Ti3AuRh2 [P4/mmm] was studied in vdW-DF-cx, where its magnetic moment equals 0.1 μB/atom. Within MACE-MPA-0 (machine-learned potential), ZnAl2HfO6 [R3] is found to have a bulk modulus of 171 GPa. NbNi2 [Immm] (+3.6% biaxial strain parallel to (001)) was studied in DFT (r2SCAN), where its volume equals 13 Å³/atom. CaPbHf2O6 [Imm2] was studied in MS2 (remark: doubtful), where its electron effective mass equals 0.50 m_e.